Task: estimate the PW6B95-D3(BJ)//ωB97X-D3(BJ) result for the gas-phase protolysis Ru(C2H5)Cp(CO)2 + HCl → RuCpCl(CO)2 + C2H6 (remark: the same calculation in ωB97M-V missed its lab check on activation energies; one step's saddle wasn't found in DFT).
Answer: enthalpy change at 298 K from the separated reactants to the singlet activated complex of step 1 of 2 79.0 kJ mol⁻¹

Q: What does PBE0-D3(BJ)//ωB97X-D3(BJ) give for the gas-phase ligand exchange CoCp2 + AlCl3 → CoCpCl + AlCpCl2 (remark: not checked against measurements; spin-contaminated)?
A: The transition-state enthalpy at 298 K (relative to the separated reactants, doublet path, step 1 of 2) is -10.5 kJ/mol.

Q: What does CCSD(T)//ωB97X-D3(BJ) give for the gas-phase addition MoO2F2 + HCHO → Mo(HCOO)(OH)F2 (remark: not checked against measurements; its basis overbinds saddles with such heavy atoms, so the barrier is probably too low)?
A: The ΔH$_{TS}$ (T = 298 K, triplet, step 1/2, rel. to separated reactants) is 278.3 kJ mol⁻¹.

Q: What does PW6B95-D3(BJ)//ωB97X-D3(BJ) give for the gas-phase ligand exchange Rh(cod)Cp + AlCl3 → Rh(cod)Cl + AlCpCl2 (cod: 1,5-cyclooctadiene) (remark: not checked against measurements)?
A: The enthalpy change at 298 K from the separated reactants to the singlet activated complex of step 1 of 2 is -17.7 kJ mol⁻¹.

Q: What does PBE0-D3(BJ)//ωB97X-D3(BJ) give for the gas-phase oxidative addition Rh(EtCp) + SiH2Cl2 → Rh(SiH2Cl)(EtCp)Cl (remark: the same calculation in ωB97M-V missed its lab check on activation energies)?
A: The enthalpy change at 298 K from the separated reactants to the singlet activated complex of step 2 of 2 is -135.4 kJ mol⁻¹.

Task: estimate the ωB97M-V//ωB97X-D3(BJ) result for the gas-phase reaction Al(CH3CH(CH3)O)(CH3)2 + Si(NH2)4 → Al(CH3)2(NH2) + Si(NH2)3(OCH(CH3)2) (second reactant: a molecular model of an amino group; surface modeled: silicon nitride) (remark: not checked against measurements).
Answer: enthalpy change at 298 K from the separated reactants to the singlet activated complex of step 1 of 2 -60.0 kJ mol⁻¹

Task: estimate the PBE0-D3(BJ)//ωB97X-D3(BJ) result for NiCl$_{2}$ + CH$_{3}$ → NiCl + CH$_{3}$Cl (abstraction, gas phase) (remark: the same calculation in ωB97M-V missed its lab check on activation energies).
Answer: transition-state enthalpy at 298 K (relative to the separated reactants, doublet path, step 1 of 2) -35.5 kJ/mol

Q: What does ωB97M-V//ωB97X-D3(BJ) give for the ligand redistribution TiBr$_{4}$(g) + Al(CH$_{3}$)$_{3}$(g) → Ti(CH$_{3}$)Br$_{3}$(g) + Al(CH$_{3}$)$_{2}$Br(g) (remark: not checked against measurements)?
A: The enthalpy change at 298 K from the separated reactants to the singlet activated complex of step 2 of 2 is -14.8 kJ mol⁻¹.

Task: estimate the r2SCAN-D4//ωB97X-D3(BJ) result for the gas-phase reaction Al(CH3CH(CH3)O)(CH3)2 + Si(NH2)(OSiH3)3 → Al(CH3)2(NH2) + Si(OSiH3)3(OCH(CH3)2) (second reactant: a molecular model of an amino group on oxide; surface modeled: silicon oxynitride) (remark: not checked against measurements).
Answer: enthalpy change at 298 K from the separated reactants to the singlet activated complex of step 1 of 2 -96.2 kJ mol⁻¹

Q: What does PW6B95-D3(BJ)//ωB97X-D3(BJ) give for the gas-phase ligand exchange Mo(CH2CHCH2)Cp(CO)2 + Zn(C2H5)2 → Mo(C2H5)Cp(CO)2 + Zn(CH2CHCH2)(C2H5) (remark: not checked against measurements)?
A: The enthalpy change at 298 K from the separated reactants to the singlet activated complex of step 2 of 2 is 104.5 kJ mol⁻¹.

Task: estimate the PBE0-D3(BJ)//ωB97X-D3(BJ) result for the gas-phase oxygen transfer Ru(C2H5)Cp(CO) + N2O → RuO(C2H5)Cp(CO) + N2 (remark: the same calculation in ωB97M-V missed its lab check on activation energies; one step's saddle wasn't found in DFT).
Answer: ΔH$_{TS}$ (T = 298 K, triplet, step 1/2, rel. to separated reactants) 157.1 kJ mol⁻¹

Task: estimate the CCSD(T)//ωB97X-D3(BJ) result for the gas-phase ligand exchange MoF6 + AlH(CH3)2 → MoHF5 + Al(CH3)2F (remark: not checked against measurements; its basis overbinds saddles with such heavy atoms, so the barrier is probably too low).
Answer: enthalpy change at 298 K from the separated reactants to the singlet activated complex of step 2 of 2 -122.1 kJ mol⁻¹